DFT results

Crystal	Case	Theory	Lowest Wiberg bond index (WBI) among the chromium–oxo bonds	Maximum Cr–O(oxo) Wiberg bond index (WBI)	WBO(Cr–OH)
[CrO₃(OH)]⁻ dissolved in water	tetrahedral geometry, singlet state	ωB97M-V/SMD//B3LYP-D4 with no outer waters	1.55	1.57	0.69